Calculated properties

phosphorus at the [1-10] tilt Σ11 (332) symmetric coincidence-site-lattice grain boundary in FCC Cu, one solute per 1.20 nm² of GB, occupying the Cu site that is most compressed
functional: r2SCAN
remark: this method missed its lab check
energy of the segregated solute minus that of the solute on a substitutional site in bulk Cu: 0.02 eV